First-principles data

[r2SCAN+rVV10] bare (100) face of TiN, tricarbonyl(1,3-cyclohexadiene)ruthenium adsorbed on a full inhibitor layer of acetylacetone (enol) (bound by Hacac → C5H7O2* + ½ H2; 3.4 per nm²), less one molecule per cell,, 1.78 nm² cell (remark: its electronic state is in doubt): shortest intermolecular H···H contact (molecule to inhibitor) = 2.11 Å, Δz of the precursor's Ru from the undisturbed layer's top heavy atom, positive above it = 3.3 Å, total Bader charge of the adsorbed molecule = -0.01 e